Q: What does PBEsol give for Co₂FePd (No. 11)?
A: The magnetization M is 1.56 Bohr magnetons per atom.

Task: estimate the PBE result for a two-dimensional (2D) nanosheet of BrGe₂IP₂Sn₂ (biaxially strained in plane by +0.75%) (remark: doubtful).
Answer: directionally averaged hole effective mass (harmonic mean) 0.493 m₀